First-principles data

## α-quartz SiO₂ [P3₂21], osmium substitutional on silicon, M_tot = 3 μ_B at q = -1, M_tot = 2 μ_B at q = -2, metastable state at q = -1
r2SCAN results
remark: such values missed their lab check
energy released on relaxing charge state -1 from the equilibrium geometry of charge state -2 to its own: 1.34 eV
Huang–Rhys factor on the q = -1 potential energy surface, starting from the q = -2 structure: 54
effective vibrational energy ħΩ of the charge -1 state along the -1/-2 configuration coordinate: 20 meV
energy released on relaxing charge state -2 from the equilibrium geometry of charge state -1 to its own: 1.19 eV
Huang–Rhys factor on the q = -2 potential energy surface, starting from the q = -1 structure: 37
effective vibrational energy ħΩ of the charge -2 state along the -1/-2 configuration coordinate: 25 meV